Simulation summary

| Formula | Theory | Remark | Lowest-barrier direction's hop activation energy [eV] |
|---|---|---|---|
| a single Mo adatom on two layers of pseudomorphic Nb on Ta(110) | PBEsol | not checked against measurements; the added element's arrangement is assumed | 0.394 |
| single Mo adatom on a 2-ML pseudomorphic W film on Mo(110) | PBEsol | not checked against measurements; the added element's arrangement is assumed | 0.801 |